DFT results

With r2SCAN meta-GGA, we obtain for WAlO4 (C2/m) (remark: doubtful) a hole effective mass m_h* harmonically averaged over directions of 5.099 m_e. With PBE0, we obtain for Cd2LuSbO6 (C2/m) a calculated band-gap energy of 3.84 eV. With PBEsol+DMFT, we obtain for FeMn2Ni8Pt (Cm, No. 8) ((100) in-plane biaxial strain of -0.8%) a maximum long-time d-shell magnetic moment in the paramagnetic phase of 3.449 μ_B and an instantaneous d-shell moment (maximum over sites) of 3.628 μ_B. With r2SCAN meta-GGA, we obtain for hcp Ni (P63/mmc) (-1% biaxial strain in the (10-10) plane) a net spin moment of 0.73 μB/atom. As measured, unstrained Ni (Fm-3m) has a saturation moment per atom of 0.6 μB (bulk). With r2SCAN meta-GGA, we obtain for Ba5Si (P4/mmm, No. 123) a cell volume per atom of 53.4 Å³ per atom. With HSE06 hybrid DFT, we obtain for PtSSb (P2_13, No. 198) (at 4 gigapascals) a DOS near E_F (about ±0.4 eV) of 0.328 states/eV per atom. With r2SCAN meta-GGA, we obtain for As5B2In3 (Imm2, No. 44) an a of 3.870 Å, a unit-cell parameter b of 19.40 Å, a lattice parameter c of 5.774 Å, a theoretical density of 5.675 g/cm3, a nearest-neighbor distance averaged over all atoms of 2.273 Å and a distance from arsenic to the closest atom in its first coordination shell of 2.085 Å. Calculations on tin(II) oxide (Pmn2_1, No. 31) with r2SCAN+D3(BJ) yield a maximum first-shell O–neighbour separation r_max of 2.131 Å.